Au3Zn2Al (Cmmm) by HSE03 → density of electronic states g(E) within roughly 0.2 eV on either side of the Fermi level 0.181 states/eV per atom
Cu2InGaO4 (P-6m2, No. 187) by DFT-PBEsol (remark: without LO-TO splitting) → highest Γ-point phonon frequency 724 cm^-1
Sn3HfO8 (Cmmm, No. 65) by HISS+SOC → calculated electronic band gap 5.13 eV
LaAl2Sb (P4/mmm, No. 123) by DFT-HSE06 (remark: doubtful) → Fermi velocity averaged over the Fermi surface 6.154 10⁵ m/s